{"formula": "Ca4Bi2AsPO12", "sg": "Cm", "xc": "PBEsol", "enthalpy of formation [eV atom⁻¹]": -2.4}
{"formula": "KSn2S4", "sg": "Cm", "xc": "PET-MAD-S 1.6 (machine-learned potential)", "enthalpy of formation [eV atom⁻¹]": -0.8}
{"formula": "MgCu2SiS2Se2", "sg": "Fmm2", "xc": "PBEsol+D3(BJ)", "enthalpy of formation [eV atom⁻¹]": -0.6}
{"formula": "V2Ru", "sg": "P-3m1", "xc": "HSE06", "remark": "doubtful: it includes the strain energy of another functional's geometry", "enthalpy of formation [eV atom⁻¹]": -0.5}
{"formula": "tetragonal yttrium orthoniobate", "sg": "I4_1/a", "xc": "SCAN+rVV10", "remark": "doubtful: it includes the strain energy of another functional's geometry", "enthalpy of formation [eV atom⁻¹]": -3.6}
{"formula": "Ru2CoAl3", "sg": "P4/nmm", "xc": "HSE06", "remark": "doubtful: it includes the strain energy of another functional's geometry", "enthalpy of formation [eV atom⁻¹]": -0.7}
{"formula": "MgNb2Ir2", "sg": "P4/mbm", "xc": "OFR2", "remark": "doubtful: it includes the strain energy of another functional's geometry", "enthalpy of formation [eV atom⁻¹]": -0.4}
{"formula": "Sr3RhIn3Sn2", "sg": "P-62m", "xc": "HSE06", "remark": "doubtful: it includes the strain energy of another functional's geometry", "enthalpy of formation [eV atom⁻¹]": -0.6}
{"formula": "Zr5CN4", "sg": "Immm", "xc": "GAM", "remark": "doubtful: it includes the strain energy of another functional's geometry", "enthalpy of formation [eV atom⁻¹]": -0.9}
{"formula": "MgAg8In2", "sg": "C2/m", "xc": "vdW-DF-C09", "remark": "doubtful: it includes the strain energy of another functional's geometry", "enthalpy of formation [eV atom⁻¹]": -0.1}
{"formula": "Sc3Au2Al2Zn2", "sg": "Cm", "xc": "r2SCAN-L", "remark": "doubtful: it includes the strain energy of another functional's geometry", "enthalpy of formation [eV atom⁻¹]": -0.6}
{"formula": "IrZnIn2", "sg": "P6_3/mmc", "xc": "HSE06", "remark": "doubtful: it includes the strain energy of another functional's geometry", "enthalpy of formation [eV atom⁻¹]": -0.3}